When Cu2Mn(PO4)2 in P1 is calculated with r2SCAN+U, the second-order elastic constant C$_{11}$ is 163 GPa, the second-order elastic constant C$_{12}$ is 63.8 GPa, the second-order elastic constant C$_{13}$ is 66.6 GPa, the second-order elastic constant C$_{22}$ is 121 GPa, the second-order elastic constant C$_{23}$ is 65.8 GPa and the second-order elastic constant C$_{33}$ is 175 GPa. We ran r2SCAN on CeBe$_{13}$ in Fm$\bar{3}$c and found that its first-neighbor distance r(Be–Be) is 2.15 angstrom and its nearest-neighbour Ce–Be distance is 3.03 angstrom. When MnCo8 in I4/mmm is calculated with r2SCAN, the ρλ along the worst axis is 10.7 ×10⁻¹⁶ Ω m² and the transport spin polarisation is 71 %. We ran r2SCAN on AgNiS$_{2}$ in R$\bar{3}$m and found that its absorptive part of the interband relative permittivity at 0.5 eV is 24, its absorptive part of the interband relative permittivity at 0.75 eV is 7.6, its absorptive part of the interband relative permittivity at 1 eV is 8.5, its absorptive part of the interband relative permittivity at 1.25 eV is 18, its absorptive part of the interband relative permittivity at 1.5 eV is 8.6 and its absorptive part of the interband relative permittivity at 2 eV is 8.8.